DFT results

## SnPbO$_2$ (space group Pc)
r2SCAN+rVV10 results
net magnetization: 0.00 Bohr magnetons per atom

## PbOHI (space group P3m1)
r2SCAN+rVV10 results
net magnetization: 0.00 Bohr magnetons per atom

## ScSr$_2$F$_7$ (space group P2$_1$/c)
r²SCAN results
net magnetization: 0.00 Bohr magnetons per atom

## Rb2LaReO6 (space group Fm-3m)
GGA-PBE results
net magnetization: 0.00 Bohr magnetons per atom